Simulation summary

* Mo2C on AlGaN2(000-1): r2SCAN with HSE06 band edges (remark: this method failed its lab check) barrier height Φ_Bn 2.15 eV, barrier height Φ_Bp 2.03 eV
* LuSi/Si(110) contact, with segregated Y: r²SCAN specific interface energy γ_i 0.29 J m-2